hybrid DFT (HSE06) predicts that Au₆CsFrSe₄ in C2/m (remark: doubtful: it includes the strain energy of another functional's geometry) has a ΔE_mix vs. P3̄m1 FrAu₃Se₂ and P3̄m1 CsAu₃Se₂ of 0.034 meV atom⁻¹.